We ran r2SCAN meta-GGA on the 90° Shockley partial in GaP [F-43m] (Burgers vector 1/6⟨112⟩, line along ⟨110⟩, glide plane (111), core structure: glide set, with the single-period reconstruction, dipole array with cores 19 Å apart) (remark: not checked against measurements) and found that its coefficient of ln(R/r_c) in the elastic energy per unit length is 0.186 eV/Å and its mean dislocation formation volume per unit length for the Ga and P cores is -0.1 Å³/Å.
When rutile-type TiO2 with 1 Sn substituted for Ti per 8 formula units (+2% biaxially strained (001) layer, P-1 symmetry, axes in the ideal rutile setting, a ≤ b) is calculated with DFT-LDA (remark: the same calculation in PBEsol on the r2SCAN+rVV10 structure missed its lab check), the electronic contribution to the permittivity along a is 6.53, the bb component of the electronic dielectric tensor is 6.55 and the high-frequency relative permittivity parallel to the c axis is 8.04.
When Cd-doped tetragonal (P42/nmc) ZrO2 with Cd on 9.38% of cation sites and compensating vacancies on 4.69% of O sites (stress-free, Zr29Cd3O61 SQS supercell, one configuration) is calculated with r²SCAN+rVV10 (remark: the tetragonal cell is distorted, and is tetragonal only on average), the average effective coordination number of Cd is 6.3, the average bond length of Cd is 2.313 Å, the average effective coordination number of Zr is 6.8, the average bond length of Zr is 2.152 Å, the average effective coordination number of O is 3.5 and the average bond length of O is 2.162 Å.
We ran r2SCAN meta-GGA on N_O in amorphous In-Ga oxide (In:Ga = 1:1) (local environment of the original O: three Ga–O bonds (1.89, 1.92, 2.20 Å), one In–O bond (2.16 Å)) (remark: a learned potential made the glass; not checked against measurements, and a related check on crystals missed; the RPA puts such levels lower in energy; one site in one model; includes a lasting rearrangement of the glass) and found that its E_c − ε(1+/1-) is 0.75 eV.